Calculated properties

- ZrSnS3Se (Pmn21), sheet, 2 layers: HISS+SOC (remark: doubtful) ionisation energy 7.1 eV